Computed values

Task: estimate the PBEsol result for a single zirconium atom on the (0001) face of hafnium (remark: the same calculation in r2SCAN+rVV10 missed its lab check on metal adatoms).
Answer: E_ads (vs. isolated atom, negative = bound) -5.560 eV

Task: estimate the RPBE//r2SCAN+rVV10 result for the reaction OH(surface) + HBr(g) → Br(surface) + H2O(g) on AlN(101̄0):OH,H (one OH per top Al, one H per top N) with 4.3 OH nm⁻² → Br (0.93 nm² cell) (remark: not checked against measurements; the starting surface has a lower form).
Answer: mean differential reaction energy over the range from zero to this coverage 0.12 eV and mean reaction energy between 2.2 nm⁻² and this coverage 0.24 eV

Q: What does PBEsol give for the band of the symmetric C-H stretch of CH3 bonded to three Mo (one mode per cell) at the reacting site before the step Me* → CH2* + H* (earlier: Me is adsorbed alone) on adsorbate-free Mo(110) (1.1 nm² cell) (remark: such values missed their lab check in r2SCAN+rVV10)?
A: The ω_harm is 2616 cm⁻¹.

Task: estimate the r2SCAN result for a substrate-free layer, 1.18 nm thick, parallel to the (001) plane of ditungsten nitride (space group I4₁/amd) (18 atomic layers, both faces W-terminated and cut 0.14 Å above the next N layer, 300 K, current along the more conductive in-plane <100> axis, by projection on atomic spheres).
Answer: layer-resolved ballistic conductance fraction (layer 13 from the top, W plane) 8.7 %, layer-resolved ballistic conductance fraction (layer 14 from the top, N plane) 1.2 %, layer-resolved ballistic conductance fraction (layer 15 from the top, W plane) 4.4 %, layer-resolved ballistic conductance fraction (layer 16 from the top, W plane) 9.4 %, layer-resolved ballistic conductance fraction (layer 17 from the top, N plane) 0.7 % and layer-resolved ballistic conductance fraction (layer 18 from the top, W plane) 8.7 %

Task: estimate the DD-RSH-CAM result for interstitial O in zinc(II) selenide (remark: a lower state may be missing; this method missed its lab check).
Answer: (+1/0) CTL above the VBM 0.45 eV and (+1/0) CTL below the CBM 2.63 eV

Task: estimate the r2SCAN ΔSCF result for a missing O atom complexed with a missing O atom in hafnium orthosilicate (space group I4₁/amd) (charge -2, atom: Hf with 5 O at 2.12 to 2.51 Å and 2 Si at 2.65 to 2.75 Å, 1.6 Å from the defect) (remark: such values missed their lab check, which had only other elements; the frozen core may make Hf's shifts 10 to 20% too large).
Answer: Hf 4f core-level binding energy shift from the defect-free crystal -2.86 eV, initial-state component of the hafnium 4f XPS chemical shift, referenced to the defect-free host -1.94 eV and final-state contribution to the Hf 4f core-level shift relative to the perfect crystal -0.92 eV

Q: What does PBEsol give for the band of the Si-O stretch of OH bonded to Si (the lower in wavenumber of 2 such; one mode per cell) at the reacting site after the step O-H* + Mo(NtBu)2(NMe2)2 → O-Mo(NtBu)2(NMe2)* + HNMe2 on α-cristobalite SiO2(101) with 4.9 single silanols per nm² (1.6 nm² cell) (remark: such values missed their lab check in r2SCAN+rVV10; the product may have lower forms)?
A: The ω_harm is 887 cm⁻¹.

Q: What does r2SCAN on HSE06 geometries give for Sn substituting for P in gallium(III) phosphide (charge 0, spin 1/2, about C1 symmetry, nucleus: Sn with 4 Ga at 2.52 to 2.66 Å, part of the defect and with the most spin) (remark: the isotropic part lacks core polarization)?
A: The isotropic ¹¹⁹Sn hyperfine coupling constant A_iso is 392 MHz and the anisotropic ¹¹⁹Sn hyperfine coupling constant b (A∥ = a + 2b) is -296 MHz.

Task: estimate the r2SCAN with a full core hole result for an O atom (of a hydroxyl; neighbours Zn at 2.06 Å (which has 4 O), In at 2.28 Å (5 O), In at 2.38 Å (5 O); H at 0.981 Å; 0.98 Å from the defect) at interstitial H (charge +1; as a hydroxyl; nearest metals Zn at 2.4 Å, In at 2.7 Å, In at 2.7 Å, Zn at 2.9 Å and Zn at 3.0 Å) in amorphous 2:1:3 indium-gallium-zinc oxide (1 eV broadening, energy scale calibrated to ZnO's measured peak) (remark: such values missed their lab check; a learned potential made the glass).
Answer: O K-edge absorption onset at a cross section of 0.25 Mb 533.46 eV, center of mass of the O K-edge XAS spectrum between 528 and 548 eV 539.09 eV, O K-edge XANES peak energy (peak 1 of 2) 535.1 eV and O K-edge absorption peak energy (2nd of 2 peaks) 538.0 eV

Task: estimate the transition-state theory on ωB97M-V//r2SCAN+rVV10 result for the reaction BCl2* + H* → BCl* + HCl(g) (elimination from an adsorbed fragment; the group's Cl leaves with the other site's H, and its B atom bonds to that site) at the two atoms of one dimer (Ge-BCl2 and Ge-H) on otherwise H-covered Ge(001)-2×1 (2.56 nm² cell) (remark: not checked against measurements).
Answer: log10 of k in 1/s for the activated step at a temperature of 300 °C -11.7, log10 of k in 1/s for the activated step at a temperature of 400 °C -7.9 and log10 of k in 1/s for the activated step at a temperature of 500 °C -5.1

Task: estimate the r2SCAN+rVV10 result for a neutral Zn atom on Al's site in clean (112̄0) surface of AlN (1.07 nm² cell).
Answer: mean length of the Zn atom's bonds to the host (in the top atomic layer) 1.94 Å, mean length of the Zn atom's bonds to the host (in the second atomic layer) 2.00 Å, mean length of the Zn atom's bonds to the host (in the third atomic layer) 2.02 Å, mean length of the Zn atom's bonds to the host (in the fourth atomic layer) 2.01 Å and mean length of the Zn atom's bonds to the host (in the fifth atomic layer) 2.01 Å

Task: estimate the HSE06 on r2SCAN geometries result for an O atom (bonded to 4 Zn; 2.78 Å from the defect) at interstitial H (charge -1; as H on metal; nearest metals Zn at 1.9 Å, In at 1.9 Å, Zn at 1.9 Å, Zn at 3.2 Å and Zn at 3.2 Å) in amorphous In-Zn oxide (In:Zn = 1:2) (remark: such values missed their lab check; a learned potential made the glass; usually not the lowest form at this charge; includes a lasting rearrangement of the glass).
Answer: NQCC C_Q for ¹⁷O 2.51 MHz

Task: estimate the r2SCAN+rVV10 on rescaled rev-vdW-DF2 geometries result for Nb in place of one Mo atom 2.4 Å below the Si-terminated hexagonal MoSi2(10-11) surface (remark: the same calculation in rev-vdW-DF2 missed its lab check on pure metals).
Answer: substitutional energy of Nb at the Mo site (μ_Nb and μ_Mo from the pure solids) 0.03 eV and segregation energy ΔE_seg referenced to a like site 4.6 Å beneath the surface (negative values favour this site) 0.20 eV

Task: estimate the r2SCAN+rVV10 result for a HfSSe/HfS₂ van der Waals bilayer sliding from AbC AcB to AbC BaC stacking, upper HfSSe layer with S facing HfS₂, Se facing vacuum and Hf in between (sites lettered from the bottom, anions in capitals, strained to a common lattice) (remark: not checked against measurements).
Answer: layer–layer binding energy per unit area, AbC BaC stacked 16.23 meV Å⁻², ΔE_slide out of the AbC BaC stacking configuration 12.56 meV per unit cell, interlayer sliding barrier per area (AbC BaC start) 1.085 meV Å⁻², ΔE_slide out of the AbC AcB stacking configuration 11.56 meV per unit cell and peak sliding shear stress from the AbC BaC stacking configuration 255 MPa

Q: What does optB88-vdW//rev-vdW-DF2 give for Ir(100) with adsorbed cyclo-CH₂CH₂CH₂CH₂CHCH (remark: the same calculation in rev-vdW-DF2 missed its lab check)?
A: The ΔE_ads (negative for stable adsorption) is -1.74 eV and the E_f (vs. CH₄(g), H₂(g)) is 3.47 eV.

Task: estimate the RPBE on r2SCAN+rVV10 geometries result for a wurtzite-phase Al₀.₆₇Sc₀.₃₃N (0001) layer between two grounded Ti-terminated TiN (111) contacts (8 cation planes thick, ordered alloy with zigzag chains of the rarer cation, rock-salt TiN strained to fit the film, abrupt single-domain model, with Ta in place of the metal of the electrode's first plane at its top interface, polarized toward the top interface) (remark: the same calculation in HSE06 missed its lab check; the electrode is strained by up to 5.6%).
Answer: Schottky barrier for electrons Φ_Bn (P away from the contact) 0.59 eV, n-type Schottky barrier with polarisation pointing towards the interface 1.43 eV, p-type SBH (polarization away from the interface) 2.44 eV and E_F − E_V at the interface that the polarisation points towards 1.60 eV

Task: estimate the ωB97M-V//r2SCAN+rVV10 result for GaMe3 adsorbed on GaN(0001), with three F for every four top Ga atoms (coverage 0.95 per nm², intact) (remark: not checked against measurements; the slab has an unscreened polarization field; at best metastable, as a reacted form is lower in r2SCAN+rVV10; a bond of the surface opens).
Answer: binding energy to the surface (negative if bound) -1.93 eV

Q: What does CCSD(T)//ωB97X-D3(BJ) give for the gas-phase conversion of SiF₂(CH₃)₂ to SiF₃CH₃ via protonolysis by HF with release of CH₄ (remark: the same calculation in ωB97M-V missed its lab check on activation energies)?
A: The enthalpy of the singlet transition state relative to the separated reactants at 298 K is 145.6 kJ/mol.

Q: What does r2SCAN molecular dynamics give for one impact of a neutral 15 eV Ar atom on initially bare Si(100), with buckled dimers (p(2×2)), after adding 13.5 F per nm² (incident along the normal, aimed at a point 0.1 Å from the highest atom, which is F, on a line that passes 0.10 Å from F 1.0 Å above the top and 1.01 Å from Si 0.2 Å below the top, slab at 0 K, depths below the host's highest atom, negative above it) (remark: the total energy wasn't well conserved; one trajectory, not a mean)?
A: The E_kin of the slab at 372 fs is 3.32 eV and the E_kin of the slab at 498 fs is 2.48 eV.

Q: What does r2SCAN give for a substrate-free layer, 0.8 nm thick, parallel to the (100) plane of purple gold (space group Fm3̄m) (5 atomic layers, both faces Al-terminated) (remark: this method missed its lab check on elements' work functions)?
A: The work function Φ is 4.31 eV.

Task: estimate the r2SCAN+rVV10 result for lone Co atom on a substrate-free pristine 1T-ZrS₂ single layer (remark: not checked against measurements; assumes that the spin changes freely).
Answer: through-plane migration barrier across the sheet from the deepest site 2.31 eV

Q: What does r2SCAN+rVV10//rev-vdW-DF2 give for the reaction Cu(C2H5)* + H* → Cu* + C2H6* on Al/Cu-terminated η2-CuAl(001) (axes b < c < a) (remark: the same calculation in rev-vdW-DF2 missed its lab check; a lower minimum lies just before the saddle)?
A: The activation barrier with respect to the separately adsorbed reactants is 1.06 eV.

Task: estimate the r2SCAN on r2SCAN+rVV10 geometries result for a surface N atom (bonded to 5 Ta, and to Co of the adsorbate; 0.5 Å below the adsorbate-free surface's top heavy atom) beside intact adsorbed CoCp2 on bare cubic TaN(100), distorted (coverage 0.65 per nm²) (remark: the thin slab distorts; the surface is metastable, as it has a lower form; partly dissociated, with a bond stretched by over 18%).
Answer: Bader effective charge of nitrogen in the ground state -1.68 e and N Bader charge (core-hole state, incl. hole charge) -1.41 e

Task: estimate the r2SCAN+rVV10 result for zinc blende Zn₀.₆₇Mg₀.₃₃O doped with Zr on 4.17% of cation sites, charge-compensated by cation vacancies on 4.17% of cation sites (stress-free, one quasi-random Zn28Mg16Zr2O48 cell).
Answer: average Bader charge of Zn 1.26 e, average Bader charge of Mg 1.73 e, average Bader charge of Zr 2.59 e and average Bader charge of O -1.42 e